| crystal | space group | system | theory | remark | result |
|---|---|---|---|---|---|
| reaction Hf(NCO)₂(g) + e⁻ → Hf(NCO)⁻(g) + NCO(g) | - | - | r2SCAN-D4//ωB97X-D3(BJ) | not checked against measurements | thermochemical threshold at 0 K 4.71 eV |
| orthorhombic zirconium dioxide (ZrO₂) | Pca2₁, #29 | W substituting for Zr (W_Zr), best-case growth conditions for incorporation, μ_W = 0 eV and μ_Zr = -4.89 eV with the elemental standard states as zero | r2SCAN with HSE06 band edges | not checked against measurements | formation energy E_f of the defect with charge +2 for a Fermi level at the top of the valence band -5.54 eV; formation energy E_f of the defect with charge +1 for a Fermi level at the top of the valence band -2.41 eV; formation energy E_f of the defect with charge 0 for a Fermi level at the top of the valence band 1.00 eV; formation energy E_f of the defect with charge -1 for a Fermi level at the top of the valence band 5.66 eV; formation energy E_f of the defect with charge -2 for a Fermi level at the top of the valence band 10.44 eV; formation energy E_f of the defect with charge -3 for a Fermi level at the top of the valence band 15.22 eV |
| the gas-phase dissociative ionization e⁻ + MoSF3 → MoF3 + S⁺ + 2 e⁻ | - | - | PBE0-D3(BJ)//ωB97X-D3(BJ) | not checked against measurements | thermochemical threshold at 0 K 14.18 eV |
| solute GeH₂(OH)-SGeH₃ in liquid H2O | - | bond at the dash intact, prior to any attack | B3LYP-D4/C-PCM | - | distance between the central Ge and the leaving S 2.240 angstrom |
| bilayer of WSSe (Se-W-S from the bottom) on MoSSe (Se-Mo-S from the bottom) in AbA CaC stacking | - | stacking sequence read from the bottom up, capital letters denote anions, lattice-matched by strain | HSE06-D3(BJ) on r2SCAN+rVV10 geometries | not checked against measurements; sensitive to the layer spacing, which this method didn't relax | energy measured from that of the AbA BcB registry -12.82 meV per unit cell |
| Al(CH3CH(CH2)CH3)2(Me-amd) adsorbed on Al-terminated RuAl(100) | - | Me-amd: N,N'-dimethylacetamidinate | optB88-vdW//rev-vdW-DF2 | the same calculation in rev-vdW-DF2 missed its lab check | E_ads (negative if bound) -1.98 eV; formation energy taking Al(s), CH₄(g), NH₃(g) and H₂(g) as the reference states 6.11 eV |
| InGaZnO4 | P2/m | Zn on Ga's site next to interstitial H, Ga and Zn ordered in rows, charge +1, spin 1/2, about C1 symmetry, nucleus: Ga with 5 O at 1.85 to 2.14 Å, 1.94 Å from the atom with the most spin | PBEsol on HSE06 geometries | - | ⁶⁹Ga quadrupolar coupling constant C_Q 11.1 MHz; Voronoi atomic spin population ρ -0.004 electrons |
| oxygen-deficient ferroelectric o-phase Hf₀.₅Zr₀.₅O₂ (Pca2_1), uncompensated, O-site vacancy fraction 3.12% | - | cell and ions relaxed to zero stress, single Hf₁₆Zr₁₆O₆₂ SQS cell | LDA | not checked against measurements | unit-cell edge length a 5.195 angstrom; b-axis length 4.998 angstrom; lattice parameter c 4.992 angstrom |
| wurtzite GaN | P63mc | Fe on Ga's site next to interstitial H, charge 0, spin 2, about Cs symmetry, nucleus: Ga with 4 N at 1.93 to 1.95 Å, 3.24 Å from the atom with the most spin, mean of 2 alike | HSE06 | - | ⁶⁹Ga quadrupolar coupling constant C_Q -3.33 MHz; η_Q 0.70; Voronoi atomic spin population ρ 0.009 electrons; l = 0 projected spin population in the atom's PAW sphere 0.003 electrons; local p-channel spin population (PAW-sphere projection) 0.005 electrons; N_d↑ − N_d↓ in the atom's PAW sphere 0.003 electrons |
| cubic molybdenum (Mo) | Im3̄m, #229 | ledge along [11̄1] on the (110)-oriented surface, no reconstruction, monolayer-high, from the (3 2 1̄) vicinal surface with 6.4 Å wide terraces | PBEsol | the same calculation in r2SCAN+rVV10 missed its lab check | step energy per repeat unit along the edge 453 meV; step energy per unit length 167.2 meV/Å |
| intralayer interstitial Co in free-standing monolayer MoTe₂ (2H phase) | - | - | HSE06 | such values missed their lab check | transition level ε(0/-1) measured from the VBM 1.31 eV; transition level ε(0/-1) measured down from the CBM 0.26 eV; vacuum-referenced (0/-1) charge transition level -3.90 eV |
| gas-phase reaction BEt3 + NH3 → BEt2(NH2) + C2H6 | - | - | CCSD(T)//PBE0-D3(BJ) | not checked against measurements | 298 K reaction enthalpy -127.9 kJ/mol |